DFT results

PbCl2F3I (space group Cmce, orthorhombic), at 0.5 GPa; HSE06+D3(BJ) (remark: doubtful: this method may have relaxed the cell to another structure than the given one); calculated smallest direct gap 1.153 eV
RuPd3Ge2Si2 (space group P4mm, tetragonal), -0.75% biaxial strain in the (001) plane; r2SCAN; DOS within ~0.2 eV of EF 0.178 states/eV per atom; spin polarization near EF 18.39 %; largest local spin magnetic moment μ_spin 0.591 μB; strain energy 1.188 meV per atom; average in-plane normal stress (+ tensile, − compressive) -1.738 GPa
ordered Hg0.5Zn0.5Se0.5Te0.5 (space group Pmm2, orthorhombic); PBEsol+D3(BJ)+U; V/N 26.8 Å^3/atom
Fe4TiSi3 (space group P4/mmm, tetragonal), -2% biaxial strain in the (001) plane; r2SCAN; strain energy 16.21 meV per atom; average in-plane normal stress (+ tensile, − compressive) -12.07 GPa
Zr4Mo4SiGe3 (space group Pm); PBEsol; K0 185 GPa
Ga4S4SeTe (space group C2/m), at 12 GPa; PBEsol; V/N 16.8 Å^3/atom
CsErS2 (space group R-3m); HSE06; calculated energy band gap 2.98 eV
Li2TlAsS4 (space group I-42m), +1% biaxial strain in the (100) plane; HSE06; V/N 23.0 Å^3/atom
Rh2Pd3Pt3 (space group C222, orthorhombic); HISS; DOS within ~0.2 eV of EF 0.920 states/eV per atom
InGa2B2Bi5 (space group R3m, rhombohedral), +3.6% biaxial strain in the (0001) plane; r2SCAN; DOS within ~0.2 eV of EF 0.175 states/eV per atom; average in-plane normal stress (+ tensile, − compressive) 2.891 GPa
Rb3TaTe4 (space group I-43m, cubic); PET-OMat-S (machine-learned potential); single-crystal elastic constant C11 22.33 GPa; single-crystal elastic constant C12 3.07 GPa; single-crystal elastic constant C44 -2.49 GPa
Co2NiGa3 (space group P4/mmm, tetragonal), -1.5% biaxial strain in the (001) plane; OFR2; V/N 11.5 Å^3/atom
Cs2FeSe2 (space group Ibam, orthorhombic); PET-OMat-S (machine-learned potential); K0 15 GPa
HfWO4 (space group I-4m2, tetragonal); vdW-DF3-opt1; V/N 12.4 Å^3/atom
C16H10HgN4O2 (space group P-1, triclinic), at 1.5 GPa; r²SCANh; calculated energy band gap 2.46 eV
Hg2SnS2Te (space group I4/mmm, tetragonal); WC; DOS within ~0.2 eV of EF 0.289 states/eV per atom